{"compound": "Mg2ZnO3 (001)", "space_group": "P4/nmm", "system": "12.7 Å film", "method": "HSE12s", "theoretical bandgap [eV]": 3.43}
{"compound": "KFeMo2O8", "space_group": "P-3m1", "method": "HSE06", "remark": "doubtful: two programs disagree under PBEsol", "theoretical bandgap [eV]": 3.64}
{"compound": "IrCo5Al6 (010)", "space_group": "Cmmm", "system": "6.1 Å film", "method": "HSE06", "theoretical bandgap [eV]": 0.00}
{"compound": "Pd4Ni2Si5Ge3", "space_group": "Cm", "method": "HSE06", "theoretical bandgap [eV]": 0.00}
{"compound": "Na2CdSiSe4 (100)", "space_group": "I-4", "system": "10.0 Å film", "method": "HSE06", "theoretical bandgap [eV]": 2.94}
{"compound": "TaPt2", "space_group": "I4/mmm", "system": "(110) surface, 7.2 Å film", "method": "HSE03+SOC", "theoretical bandgap [eV]": 0.00}
{"compound": "Sc3TaNb2C6 (010)", "space_group": "C2/m", "system": "4.8 Å film", "method": "HSE06", "theoretical bandgap [eV]": 0.00}
{"compound": "Sc2Mn3Zn3Cd", "space_group": "Cm", "method": "r²SCAN+rVV10", "theoretical bandgap [eV]": 0.00}
{"compound": "ScGa2AlO6", "space_group": "C2/c", "system": "(001) surface, 10.3 Å film", "method": "PBEsol", "theoretical bandgap [eV]": 2.56}
{"compound": "CoCu2Al (010)", "space_group": "C2/m", "system": "8.1 Å film", "method": "r2SCAN", "theoretical bandgap [eV]": 0.00}
{"compound": "chalcopyrite CuGaTe2", "space_group": "I-42d", "method": "HSE06", "theoretical bandgap [eV]": 1.28, "lab value": "band gap 1.23 eV (chalcopyrite)"}
{"compound": "YAgSSe", "space_group": "R-3m", "method": "HSE06", "theoretical bandgap [eV]": 2.42}
{"compound": "SnMoSe3Te", "space_group": "Pm", "system": "sheet, 2 layers", "method": "r²SCAN+rVV10", "theoretical bandgap [eV]": 0.00}
{"compound": "Sr4In2Ga", "system": "(10-11) film, about 14 Å thick (on the ordered crystal's own axes), with La for the outermost Sr", "method": "HSE06", "theoretical bandgap [eV]": 0.00}
{"compound": "In5P4Sb", "system": "(010) film, about 11 Å thick ({110} on the underlying cubic axes)", "method": "TASK", "theoretical bandgap [eV]": 1.27}
{"compound": "AlSbO4", "space_group": "Pnc2", "method": "HSE06", "theoretical bandgap [eV]": 3.91}